[AM05] indium orthovanadate-I: theoretical largest energy gap near the Fermi level = 3.078 eV, theoretical energy of the lowest unoccupied state relative to the highest occupied state = 3.078 eV
[LDA] TlSe-type thallium monosulfide(100) surface, film thickness 7.7 Å: ionisation energy = 5.94 eV